Computed values

* N at the Σ3 (110) twist grain boundary in bcc W, interstitial, 4.69 solute atoms per nm²: r2SCAN + Landauer transport (remark: this method missed its lab check on pure metals' clean boundaries; the functionals differ widely on the added resistance; may not be converged) specific resistance added to the clean boundary's -0.080 fΩ m², specific resistance 1.42 fΩ m², mean electron reflection probability 53.4 %, Landauer conductance per area 0.3747 ×10¹⁵ S/m²